Calculated properties

Within DFT (PBEsol), Ba2ZnNSb in P21/m is found to have a formation energy of -0.76 eV per atom.
Within vdW-DF2, monoclinic BiO2 (bismuth dioxide) in C2/c, no. 15 (remark: doubtful: it includes the strain energy of another functional's geometry) is found to have a formation energy of -1.14 eV per atom.
Within hybrid DFT (HSE06), trigonal Ru2SrO6 in P-31m, no. 162 (remark: doubtful: a missing or small moment may come from starting with too little spin, or none) is found to have a formation energy of -1.29 eV per atom.
Within DFT (PBEsol), tetragonal Pd2PtIrCo4Si4 in I-42m, no. 121 is found to have a formation energy of -0.46 eV per atom.
Within PET-OMAD-S (machine-learned potential), trigonal Ag3Au2La4 in P-3m1, no. 164 is found to have a formation energy of -0.57 eV per atom.
orthorhombic ordered ZrPtSi0.5Ge0.5 in Pmn2_1, no. 31 was studied in DFT (PBEsol), where its formation energy equals -1.15 eV per atom.
Within hybrid DFT (HSE06), BaMg2AgSi in I4mm (remark: doubtful: it includes the strain energy of another functional's geometry) is found to have a formation energy of -0.30 eV per atom.
trigonal ordered GaSe0.625S0.375 in P3m1, no. 156 was studied in PBEsol+D3(BJ) (remark: doubtful: it includes the strain energy of another functional's geometry), where its formation energy equals -0.59 eV per atom.
Within r2SCAN+D3(BJ), triclinic ordered ReS0.5SeTe0.5 in P-1, no. 2 is found to have a formation energy of -0.45 eV per atom.
InGa5Sb3Bi2As in Pmm2 was studied in DFT (PBEsol), where its formation energy equals -0.06 eV per atom.
Within hybrid DFT (HSE06), trigonal NbTaN in P-3m1, no. 164 (remark: doubtful: it includes the strain energy of another functional's geometry) is found to have a formation energy of -0.92 eV per atom.
Within DFT (r2SCAN), monoclinic ordered Pb4CdTe1.5S0.5Se3 in Pm, no. 6 (remark: doubtful: it includes the strain energy of another functional's geometry) is found to have a formation energy of -0.59 eV per atom.